Simulation summary

Within rev-vdW-DF2 with HSE06 band edges, the point defect P(i) in Si (atoms exchanged with reservoirs of the pure elements) (remark: a lower state may be missing; not checked against measurements) is found to have a defect formation enthalpy with the Fermi energy at midgap of 3.09 eV and a defect charge state q (E_F at midgap) of 1 e. Within r2SCAN+rVV10, bis(ethylcyclopentadienyl)ruthenium adsorbed on a full inhibitor layer of butanethiol (bound by BuSH + OH* → C4H9S* + H2O; 2.7 per nm²), less one molecule per cell, on a-TiO2 with a surface OH coverage of 4.1 per nm² (lateral cell area: 1.46 nm²) (remark: one patch of a glass that a learned potential made) is found to have a shortest adsorbate–surface H–Ti distance (H of the adsorbate, Ti of the surface) of 2.99 Å, a z(Ru, precursor) − z(top heavy atom, undisturbed layer) of 1.4 Å and a net Bader charge on the adsorbed molecule of 0.01 e. Within B2GP-PLYP-D3(BJ)//ωB97X-D3(BJ), the gas-phase electron-impact dissociative ionization HfCl(NH2)3 + e⁻ → NH2⁺ + HfCl(NH2)2 + 2e⁻ (remark: not checked against measurements) is found to have a thermochemical threshold at 0 K of 15.72 eV. Within PBEsol, two MnP-type NiSi(010) electrodes joined by 3.5 O atoms per nm² (layers listed bottom to top, close-packed directions aligned) (remark: the same calculation in r2SCAN missed its lab check; an idealized interface; the parted faces rebuild; a lower structure may exist) is found to have a minimum work of separation of 3.03 J/m2.